Crystal; Case; Functional; Remark; Bader charge on Ga [e]; Summed ligand Bader charge [e]; Ga atom outward displacement [Å]; Shortest bond distance from the Ga atom to the surface [Å]; no. of Ga-surface bonds left
amorphous form of GaF3; top Ga atom (originally bonded to 5 F) carrying 3 C2H5 (the surface has 3 F fewer), 1.39 nm² cell; r2SCAN+rVV10; "a state may be metastable; one site of one small amorphous model"; 1.38; -0.84; 1.77; 1.98; 1